First-principles data

Compound  Symmetry  Theory  Remark  Result
YCoSi2  Cmcm  r2SCAN  not checked against measurements  ballistic conductance per area (across the (001) plane) 0.752 ×10¹⁵ S/m²; ballistic conductance per area (across the (100) plane) 0.622 ×10¹⁵ S/m²; ballistic conductance per area (across the (010) plane) 0.319 ×10¹⁵ S/m²; ballistic conductance per area (across the (110) plane) 0.611 ×10¹⁵ S/m²; ballistic conductance per area (across the (101) plane) 0.697 ×10¹⁵ S/m²; ballistic conductance per area (across the (011) plane) 0.737 ×10¹⁵ S/m²
ReCoB  Pnma  r2SCAN+SOC  not checked against measurements; the lattice has imaginary phonons at 295 K in one or more functionals  ballistic conductance per area (across the (111) plane) 0.564 ×10¹⁵ S/m²; ballistic conductance per area (mean over all planes) 0.474 ×10¹⁵ S/m²
Sc3OsC4  Immm  r2SCAN  not checked against measurements; the lattice has imaginary phonons at 295 K in one or more functionals  ballistic conductance per area (across the (001) plane) 0.172 ×10¹⁵ S/m²; ballistic conductance per area (across the (100) plane) 0.302 ×10¹⁵ S/m²; ballistic conductance per area (across the (010) plane) 0.659 ×10¹⁵ S/m²; ballistic conductance per area (across the (110) plane) 0.464 ×10¹⁵ S/m²; ballistic conductance per area (across the (101) plane) 0.297 ×10¹⁵ S/m²; ballistic conductance per area (across the (011) plane) 0.624 ×10¹⁵ S/m²